First-principles data

[r2SCAN+U] orthorhombic Rb2KFeF5 [Fmmm, #69]: net magnetization = 0.0 μB per atom
[r²SCAN] 2H-niobium disulphide [P6_3/mmc, #194]: calculated band gap E_g = 0.2 eV [expt.: band gap = 0 eV (2H, a metal, no gap)]
[GGA-PBE] cubic Li2RhPd [Fm-3m, #225]: density = 7.21 g/cm3, signed distance to the hull of all other phases (positive above) = 161 meV atom⁻¹, E_coh per atom = 3.31 eV/atom, DOS at the Fermi level = 0.57 per eV per atom
[r2SCAN+U] orthorhombic LiMoF4 [Cmmm, #65] (remark: the magnetic order is undecided): net magnetization = 0.5 μB per atom
[r²SCAN] trigonal HfTaW6Mo [P-3m1, #164]: atomic volume = 16 Å^3/atom
[r²SCAN] tetragonal NiBe7C2 [I4/mmm, #139]: density = 3.28 g/cm3, signed distance to the hull of all other phases (positive above) = 61 meV atom⁻¹, E_coh per atom = 4.88 eV/atom, DOS at the Fermi level = 0.06 per eV per atom
[r²SCAN] ScCuC [F-43m]: formation enthalpy = -0.2 eV/atom
[HSEsol] CuAlSnS4 [P222]: calculated band gap E_g = 1.7 eV
[GGA-PBE] tetragonal Er2RhPt [P4/mmm, #123] (remark: 4f moments left out): net magnetization = 0.0 μB per atom
[HSE06+D3] orthorhombic NbI2Br3 [Pmmn, #59]: calculated smallest direct gap = 2.39 eV, density = 4.25 g/cm3, signed distance to the hull of all other phases (positive above) = 78 meV atom⁻¹
[r2SCAN+U] monoclinic LiCaCoF6 [C2/c, #15] (remark: the magnetic order is undecided): highest magnetic moment on any atom = 3.16 μ_B, saturation magnetization = 0.00 T, FM stabilisation energy against the most favourable competing order = 0.0 meV per magnetic atom
[r2SCAN+U] orthorhombic Cd2CoO4 [Imma, #74]: highest magnetic moment on any atom = 1.03 μ_B, saturation magnetization = 0.00 T, FM stabilisation energy against the most favourable competing order = -4 meV per magnetic atom
[r²SCAN] monoclinic NaAgOs2O6 [P2/c, #13]: highest magnetic moment on any atom = 1.02 μ_B, saturation magnetization = 0.00 T, FM stabilisation energy against the most favourable competing order = -196 meV per magnetic atom
[PBE0] hexagonal LaF3 (lanthanum trifluoride) [P6_3/m, #176]: calculated band gap E_g = 10.5 eV [expt.: LaF3 (P-3c1): band gap = 9.7 eV]
[GGA-PBE] Na4SnO3 [Cc]: atomic volume = 17 Å^3/atom
[r²SCAN] monoclinic SrSc2ThO6 [P2_1/m, #11]: net magnetization = 0.0 μB per atom
[r²SCAN] Tl2GeO3 [Pnma]: atomic volume = 19 Å^3/atom
[HSE] tetragonal K2Ba4AuBi3 [I4/mmm, #139]: net magnetization = 0.0 μB per atom
[DFT-LDA] orthorhombic Lu3Pt5Al6 [Immm, #71], compare: mixture: DFT-LDA atomic volume = 16.50 Å^3/atom, E_form calculated within the LDA = -1.135 eV/atom
[HSE] TaSeBr [P-1]: calculated smallest direct gap = 0.78 eV
[GGA-PBE] CaPt2B [P6222]: B_0 = 133 GPa
[r²SCAN] triclinic RbK3ZnO3 [P1, #1]: atomic volume = 21 Å^3/atom
[r2SCAN+rVV10] rhombohedral LuAgSe2 [R-3m, #166]: net magnetization = 0.0 μB per atom
[r²SCAN] orthorhombic MnB4O7 (manganese tetraborate) [Cmcm, #63]: density = 3.73 g/cm3, E_coh per atom = 6.47 eV/atom